Simulation summary

## ZrTiGe₂ [Pmmn]
r2SCAN results
electronic density of states near the Fermi level (within about 0.2 eV): 0.356 states/eV per atom

## titanium monosilicide (TiSi) [Cmmm], -4.5% biaxial strain in the (001) plane, other dimensions held
LDA results
electronic density of states near the Fermi level (within about 0.2 eV): 0.470 states/eV per atom

## Hg2Ga2SSe3, sheet, on the lattice of In2Ga2SSe3
PBE results
electronic density of states near the Fermi level (within about 0.2 eV): 0.608 states/eV per atom

## Ag₄CuNiSn₂ [Pm], -1.2% biaxial strain in the (001) plane
PBE results
electronic density of states near the Fermi level (within about 0.2 eV): 0.393 states/eV per atom
E(ε) − E(0): 1.346 meV per atom
half-trace of the in-plane stress tensor (compression negative): -0.981 GPa

## LaTiO₂S [P4/mmm]
LDA results
electronic density of states near the Fermi level (within about 0.2 eV): 0.397 states/eV per atom

## AgCu₂Sb [F-43m], at 6 GPa
LDA results
electronic density of states near the Fermi level (within about 0.2 eV): 0.322 states/eV per atom
mean magnitude of the group velocity on the Fermi surface: 6.255 10⁵ m/s

## TiTaMo4 [P2/m]
LAK results
electronic density of states near the Fermi level (within about 0.2 eV): 0.791 states/eV per atom

## TiTaCo6 [P4/mmm], -1% uniaxial strain along [100]
PBEsol results
electronic density of states near the Fermi level (within about 0.2 eV): 1.127 states/eV per atom
E(ε) − E(0): 0.905 meV per atom
axial stress under uniaxial loading (tensile positive): -2.430 GPa

## CrMnB₈ [C2/m]
r2SCAN results
electronic density of states near the Fermi level (within about 0.2 eV): 0.095 states/eV per atom
degree of spin polarisation around EF: 6.83 %
maximum site-projected spin moment: 0.771 μB

## LuSnPBr [R3m]
vdW-DF-cx results
electronic density of states near the Fermi level (within about 0.2 eV): 0.599 states/eV per atom
mean magnitude of the group velocity on the Fermi surface: 2.402 10⁵ m/s

## Mn₂Fe₅Pt [Amm2], on the lattice of Mn2Fe5Ni
PBE results
electronic density of states near the Fermi level (within about 0.2 eV): 1.386 states/eV per atom
degree of spin polarisation around EF: 8.07 %
maximum site-projected spin moment: 2.197 μB

## SnCdSe2 [P4/mmm], +2.4% uniaxial strain along [001]
MS2 results
remark: doubtful: the differences between the cells may be largely numerical noise or rounding
electronic density of states near the Fermi level (within about 0.2 eV): 0.197 states/eV per atom